Computed values

RbPdO6Br (P312) by DFT (LDA) => theoretical lowest direct band-gap energy E_dir 1.565 eV
Cu2CaSiSe4 (I-42m) by TASK => theoretical lowest direct band-gap energy E_dir 2.349 eV
carbon dioxide (CO2) (R-3c), external pressure of 2 GPa by HSE06+D3(BJ) => theoretical lowest direct band-gap energy E_dir 8.750 eV
Sb4Se4BrCl3 (P3m1), -2.4% strain applied along the [1-100] axis by rVV10 => theoretical lowest direct band-gap energy E_dir 0.762 eV
Al3PAsSb (P3m1) by DFT-HSE06 => theoretical lowest direct band-gap energy E_dir 1.400 eV
Sn3S5Se (P31m), under biaxial strain of -1.5% in the (0001) plane by HSEsol => theoretical lowest direct band-gap energy E_dir 2.346 eV
Li2MgGeTe4 (I-4) by AM05 => theoretical lowest direct band-gap energy E_dir 1.367 eV
chalcopyrite zinc silicon phosphide (I-42d) by DD-RSH-CAM => theoretical lowest direct band-gap energy E_dir 1.959 eV; vs measured: smallest direct gap 2.98 eV (chalcopyrite, A transition, pseudodirect material)
Na2TlPS4 (I-42m) by DFT-HSE06 => theoretical lowest direct band-gap energy E_dir 3.888 eV
Pb2CdSSe2 (I4mm) by DFT-HSE06 => theoretical lowest direct band-gap energy E_dir 1.329 eV
BaIn2S2Se2 (Cccm) by r2SCAN0 => theoretical lowest direct band-gap energy E_dir 3.996 eV
wurtzite aluminum arsenide (P63mc), external pressure of 3 GPa by HSE03 => theoretical lowest direct band-gap energy E_dir 2.481 eV; vs measured: AlAs (F-43m) at ambient pressure: smallest direct gap 3.1 eV
TeSe2 (C2) by HSE06+D3(BJ) => theoretical lowest direct band-gap energy E_dir 1.291 eV
MoW2N6 (C222) by DFT-HSE06 => theoretical lowest direct band-gap energy E_dir 1.535 eV
cesium tribromide (CsBr3) (R-3m) by vdW-DF3-opt1 => theoretical lowest direct band-gap energy E_dir 2.118 eV
K2Ba2BiSb (P-4m2), -0.75% biaxial strain in the (100) plane by DSH => theoretical lowest direct band-gap energy E_dir 1.899 eV